{"formula": "α-cristobalite SiO2(101) with 4.9 single silanols per nm²", "case": "Al atom (in AlCl3; bonded to 3 Cl, and to O of the surface; one of 2 alike) of reacted Al2Cl6 (split into 2 × AlCl3 (on O)), coverage 0.61 per nm²", "xc": "r2SCAN+rVV10", "remark": "other products may be lower", "shortest Al–Cl bond [angstrom]": 2.09, "length of the longest aluminum–chlorine bond [angstrom]": 2.14, "bond length between adsorbate Al and surface O [angstrom]": 1.90, "Δz above the uppermost heavy atom of the adsorbate-free surface [angstrom]": 1.5}